Computed values

compound  space group  case  theory  formation energy per atom [eV per atom]  observed
BCs2F6Tl  #225  -  r2SCAN meta-GGA  -2.57  -
cesium magnesium phosphate  #62  -  r2SCAN meta-GGA  -2.73  -
manganese(II) orthosilicate  #31  -  r2SCAN meta-GGA  -2.40  Mn2SiO4 (Pnma): formation enthalpy = -1730.5 kJ/mol (298 K)
indium(III) iodide  #12  -  optB86b-vdW  -0.42  InI3 (P21/c): formation enthalpy = -56.1 kcal/mol (298 K)
Cl4NaY  #2  -  r2SCAN+rVV10  -2.52  -
PaSe2Cl  Cmcm  -  optB86b-vdW  -1.55  -
Ag5F12Li2  #2  -  r2SCAN meta-GGA  -1.66  -
CrN2Na  #122  -  r2SCAN+rVV10  -0.52  -
Gd2N5Nb3  #194  -  r2SCAN meta-GGA  -1.47  -
CaCo2Ni2B4  P42mc  no spin  r2SCAN meta-GGA  -0.30  -
Be4MnNi2Ti  #139  -  r2SCAN+rVV10  -0.28  -
alpha-LiNOSi  -  -  r2SCAN meta-GGA  -2.04  -
lead(IV) oxide  #62  -  DFT (PBE)  -0.66  PbO2 (tetragonal, P42/mnm): formation enthalpy = -276.6 kJ/mol (293 K)
CaH6HoNa  #174  -  r2SCAN meta-GGA  -0.63  -
RhSn  #198  -  DFT (PBE)  -0.44  -
Ru2ZnZr  #225  -  r2SCAN meta-GGA  -0.32  -